Crystal	Symmetry	System	Method	Remark	Result
BaSi4O9	P-6c2	Bi substituting for Si (6-fold site), 1 in 8	vdW-DF-cx	-	total spin moment m$_{s}$ of the cell 1 μB; maximum spin magnetic moment on a single atom 0.170 μB
pseudobrookite-type MgTi$_{2}$O$_{5}$	-	point defect Na$_{Mg}$, sublattice concentration 1/6	DFT (r2SCAN)	-	total spin moment m$_{s}$ of the cell 0.995 μB; maximum spin magnetic moment on a single atom 0.111 μB
AgAlS$_{2}$	No. 156	point defect W$_{Ag}$, sublattice concentration 1/9	DFT (r2SCAN)	-	total spin moment m$_{s}$ of the cell 5 μB; maximum spin magnetic moment on a single atom 2.455 μB
RbClF	No. 139	point defect F$_{i}^{0}$, supercell of 30 atoms	DFT (r2SCAN)	-	total spin moment m$_{s}$ of the cell 1 μB; maximum spin magnetic moment on a single atom 0.485 μB
Li$_{2}$MgMnF$_{6}$	No. 146	point defect Pb$_{Li}$ (site 1 of 2), sublattice concentration 1/8	DFT (r2SCAN)	-	total spin moment m$_{s}$ of the cell 19 μB; maximum spin magnetic moment on a single atom 4.404 μB
In$_{7}$FeSe$_{8}$	No. 6	intermediate defect pair	BEEF-vdW	doubtful: the moment doesn't fit the electron count, so bands are partly filled on this k-mesh	total spin moment m$_{s}$ of the cell 7.589 μB; maximum spin magnetic moment on a single atom 3.187 μB
LuAlB2O6	R-3	Sn substituting for Al, 1 in 4	DFT (r2SCAN)	-	total spin moment m$_{s}$ of the cell 1 μB; maximum spin magnetic moment on a single atom 0.274 μB
Mn$_{2}$Cr$_{3}$FeO$_{8}$	No. 166	point defect Fe$_{Mn}^{0}$, supercell of 28 atoms	r2SCAN+rVV10	doubtful: the moment doesn't fit the electron count, so bands are partly filled on this k-mesh	total spin moment m$_{s}$ of the cell 7.949 μB; maximum spin magnetic moment on a single atom 4.061 μB
ScTlIn$_{2}$Cl$_{6}$	No. 146	point defect Mg$_{Tl}$, sublattice concentration 1/4	HLE17	-	total spin moment m$_{s}$ of the cell 0.996 μB; maximum spin magnetic moment on a single atom 0.197 μB
BeCN2	I-42d	B substituting for Be, 1 in 12	DFT-PBEsol	-	total spin moment m$_{s}$ of the cell 1 μB; maximum spin magnetic moment on a single atom 0.052 μB
MgAl$_{2}$Se$_{4}$	No. 82	point defect Al$_{i}^{0}$, supercell of 35 atoms	r2SCAN+rVV10	-	total spin moment m$_{s}$ of the cell 1 μB; maximum spin magnetic moment on a single atom 0.243 μB
Ru$_{3}$Co$_{5}$Si$_{8}$	No. 146	point defect Ga$_{Co}$ (next to 7 Si), sublattice concentration 1/10	DFT-PBEsol	doubtful	total spin moment m$_{s}$ of the cell 0.000 μB
orthorhombic Ba$_{2}$SiO$_{4}$	No. 62	point defect Ga$_{Si}$, sublattice concentration 1/4	r2SCAN+D4	-	total spin moment m$_{s}$ of the cell 1 μB; maximum spin magnetic moment on a single atom 0.300 μB
NbSi$_{7}$N$_{8}$O$_{4}$	No. 1	well-separated dopants	AM05	-	total spin moment m$_{s}$ of the cell 2 μB; maximum spin magnetic moment on a single atom 0.736 μB
Ga$_{4}$Al$_{3}$N$_{3}$P$_{4}$	No. 8	point defect C$_{N}$ (next to 4 Al), sublattice concentration 1/9	PBE0-1/3	doubtful: the cell isn't fully relaxed	total spin moment m$_{s}$ of the cell 0.000 μB; maximum spin magnetic moment on a single atom 0.096 μB
Rb2KVOF5	I4mm	Ba substituting for Rb, 1 in 6	vdW-DF2	-	total spin moment m$_{s}$ of the cell 4 μB; maximum spin magnetic moment on a single atom 1.397 μB